DFT results

Within r2SCAN, CoAg2Al2 (space group I4mm, no. 107) is found to have a lattice constant a of 3.005 Å, a lattice constant c of 16.40 Å, a density of 7.370 g/cm³, a mean distance to the nearest neighbour of 2.606 Å and a shortest distance between two atoms of 2.409 Å.

Ru6IrAg (space group P4/mmm, no. 123) was studied in r2SCAN, where its lattice constant a equals 3.817 Å and its lattice constant c equals 7.684 Å.

Within r2SCAN, Ga substituting for Al (next to 9 Al, 2 Mo and 3 Ru) in MoRuAl4 (space group Cmmm) (1 in 24) is found to have a lattice constant a of 4.518 Å, a lattice constant b of 8.489 Å, a lattice constant c of 4.522 Å, a mean distance from the doped site to its 14 nearest neighbours of 2.850 Å and a change in volume per atom of 0.015 %.

Within r2SCAN, Y2Cu4AlGe3 (space group P-4m2, no. 115) is found to have a lattice constant a of 3.996 Å and a lattice constant c of 10.40 Å.

Within r2SCAN+D3(BJ), Pb replacing vanadium (site 2 of 2) in V2TiMoS8 (space group Pmm2, no. 25) (1 of 4 replaced) is found to have a lattice constant a of 3.293 Å, a lattice constant b of 11.85 Å, a lattice constant c of 5.812 Å, a mean distance from the doped site to its 6 nearest neighbours of 2.634 Å and a change in volume per atom of 6.142 %.

Within r2SCAN, In replacing Zn (site 3 of 3) in Sr2Pd4Zn5 (space group Fmmm, no. 69) (1 of 15 replaced) is found to have a lattice constant a of 5.516 Å, a lattice constant b of 9.842 Å, a lattice constant c of 16.05 Å, a mean distance from the doped site to its 6 nearest neighbours of 2.715 Å and a change in volume per atom of 1.575 %.

Within PBEsol, Gd replacing Ta in LaTaO4 (space group Cmc21, no. 36) (1 of 4 replaced) is found to have a lattice constant a of 3.908 Å, a lattice constant b of 14.43 Å, a lattice constant c of 5.860 Å, a mean distance from the doped site to its 6 nearest neighbours of 2.308 Å and a change in volume per atom of 2.062 %.

Se replacing Br in EuHBr (space group P4/nmm, no. 129) (1 of 8 replaced) was studied in PBEsol, where its lattice constant a equals 4.057 Å, its lattice constant c equals 6.958 Å, its mean distance from the doped site to its 9 nearest neighbours equals 3.069 Å and its change in volume per atom equals -1.414 %.

Ca replacing Gd in Gd2SnS5 (space group Pbam, no. 55) (1 of 8 replaced) was studied in PBEsol, where its lattice constant a equals 7.594 Å, its lattice constant b equals 11.11 Å, its lattice constant c equals 3.841 Å, its mean distance from the doped site to its 8 nearest neighbours equals 2.914 Å and its change in volume per atom equals -0.911 %.

A slab model of the (0001) surface of Rh (around 13 Å in thickness) was studied in PBEsol, where its lattice constant a equals 2.676 Å, its mean distance to the nearest neighbour equals 2.650 Å and its height between the outermost atoms equals 10.83 Å.

Pb replacing In in Ca5In (space group P4/mmm, no. 123) (1 of 4 replaced) was studied in r2SCAN (remark: doubtful: the k-mesh, or the interpolation on it, may be too coarse), where its lattice constant a equals 3.907 Å, its lattice constant c equals 15.03 Å and its mean distance from the doped site to its 8 nearest neighbours equals 3.330 Å.

PtCoNi6 (space group Pmm2, no. 25) was studied in r2SCAN, where its lattice constant a equals 4.096 Å, its lattice constant b equals 5.044 Å, its lattice constant c equals 4.354 Å, its density equals 11.19 g/cm³, its mean distance to the nearest neighbour equals 2.461 Å and its mean distance from Co to its 12 nearest neighbours equals 2.499 Å.

Within r2SCAN, Sc replacing Ge in A15 Nb3Ge (space group Pm-3n, no. 223) (dopant: Sc, 25%) is found to have a lattice constant a of 5.191 Å, a mean distance from the doped site to its 12 nearest neighbours of 2.963 Å and a change in volume per atom of 2.534 %.

Ag2SnAsSe4 (space group P1, no. 1) was studied in r2SCAN, where its lattice constant a equals 4.149 Å, its lattice constant b equals 6.861 Å and its lattice constant c equals 6.959 Å.

Te replacing Se (site 1 of 3) in MgZr4Se8 (space group C2/m, no. 12) (1 of 16 replaced) was studied in r2SCAN, where its lattice constant a equals 13.12 Å, its lattice constant b equals 7.570 Å, its lattice constant c equals 9.306 Å, its mean distance from the doped site to its 4 nearest neighbours equals 2.915 Å and its change in volume per atom equals 1.578 %.

Within r2SCAN, Pb substituting for W in hexagonal WC (space group P-6m2) (1 in 18) is found to have a lattice constant a of 2.938 Å, a lattice constant c of 2.846 Å, a mean distance from the doped site to its 6 nearest neighbours of 2.390 Å and a change in volume per atom of 2.143 %.

Within r2SCAN+rVV10, ordered PbS0.75Te0.25 (space group Cm, no. 8) is found to have a lattice constant a of 8.787 Å, a lattice constant b of 8.636 Å and a lattice constant c of 7.460 Å.

Within r2SCAN, In replacing Sn (next to 1 S, 3 Se and 2 Te) in Sn2SSe2Te (space group Imm2, no. 44) (1 of 12 replaced) is found to have a lattice constant a of 7.533 Å, a lattice constant b of 8.120 Å, a lattice constant c of 11.03 Å, a mean distance from the doped site to its 6 nearest neighbours of 2.819 Å and a change in volume per atom of -0.189 %.

Mg substituting for Nb in Nb3Te4 (space group P63/m) (1 in 18) was studied in r2SCAN, where its lattice constant a equals 10.84 Å, its lattice constant c equals 3.709 Å, its mean distance from the doped site to its 8 nearest neighbours equals 3.017 Å and its change in volume per atom equals 1.487 %.

Y replacing Sc (site 2 of 2) in Sc2TaNbO8 (space group P2, no. 3) (1 of 4 replaced) was studied in r2SCAN, where its lattice constant a equals 4.893 Å, its lattice constant b equals 5.700 Å, its lattice constant c equals 5.154 Å, its mean distance from the doped site to its 6 nearest neighbours equals 2.246 Å and its change in volume per atom equals 2.239 %.

Mg2Sc6C (space group Fm-3m, no. 225) was studied in r2SCAN, where its lattice constant a equals 9.241 Å.

Within r2SCAN, Co3ZnGa2 (space group P4/mmm) is found to have a lattice constant a of 2.841 Å, a lattice constant c of 8.508 Å, a density of 9.225 g/cm³, a mean distance to the nearest neighbour of 2.442 Å and a mean distance from Zn to its 8 nearest neighbours of 2.481 Å.

Ge substituting for Si in ZrCoSi (space group Pnma) (12.5% Ge) was studied in r2SCAN, where its lattice constant a equals 6.465 Å, its lattice constant b equals 3.854 Å, its lattice constant c equals 7.088 Å, its mean distance from the doped site to its 9 nearest neighbours equals 2.621 Å and its change in volume per atom equals 0.591 %.

Cd replacing Ga (site 2 of 2) in AgGa2Se4 (space group I-4, no. 82) (1 of 10 replaced) was studied in PBEsol, where its lattice constant a equals 5.566 Å, its lattice constant c equals 10.88 Å, its mean distance from the doped site to its 4 nearest neighbours equals 2.634 Å and its change in volume per atom equals 0.239 %.

Within r2SCAN, Cd replacing Ga in La3Ni4Ga2 (space group C2/m, no. 12) (1 of 6 replaced) is found to have a lattice constant a of 10.19 Å, a lattice constant b of 4.271 Å, a lattice constant c of 8.267 Å, a mean distance from the doped site to its 5 nearest neighbours of 2.622 Å and a change in volume per atom of 1.219 %.

Sb replacing Se (next to 1 Cu) in SrYCuSe3 (space group P21/m, no. 11) (1 of 12 replaced) was studied in r2SCAN, where its lattice constant a equals 8.664 Å, its lattice constant b equals 4.075 Å, its lattice constant c equals 9.146 Å, its mean distance from the doped site to its nearest neighbour equals 2.567 Å and its change in volume per atom equals 2.255 %.

Within r2SCAN, ordered ZrW0.5Mo1.5 (space group R-3m, no. 166) is found to have a lattice constant a of 5.362 Å and a lattice constant c of 13.22 Å.

Within r2SCAN, Hg replacing Tl in TlGaF6 (space group R-3, no. 148) (1 of 4 replaced) is found to have a lattice constant a of 5.099 Å, a lattice constant c of 14.14 Å, a mean distance from the doped site to its 6 nearest neighbours of 2.189 Å and a change in volume per atom of -0.405 %.

Y replacing Sc (12-fold site) in Sc4CSe3 (space group Cmmm, no. 65) (1 of 16 replaced) was studied in r2SCAN, where its lattice constant a equals 7.630 Å, its lattice constant b equals 10.65 Å, its lattice constant c equals 3.683 Å, its mean distance from the doped site to its nearest neighbour equals 2.502 Å and its change in volume per atom equals 1.388 %.

Within r2SCAN, W2CoPt4Cu (space group P4/mmm) is found to have a lattice constant a of 3.841 Å and a lattice constant c of 7.822 Å.

Within r2SCAN, Tl substituting for In in ZrAuIn (space group F-43m) (1 in 8) is found to have a lattice constant a of 6.474 Å, a mean distance from the doped site to its 4 nearest neighbours of 2.838 Å and a change in volume per atom of 0.276 %.

Sb replacing Te (site 1 of 2) in Cu2ZnSiSTe3 (space group Cm, no. 8) (1 of 12 replaced) was studied in r2SCAN, where its lattice constant a equals 8.141 Å, its lattice constant b equals 8.206 Å, its lattice constant c equals 7.032 Å, its mean distance from the doped site to its 4 nearest neighbours equals 2.576 Å and its change in volume per atom equals -0.131 %.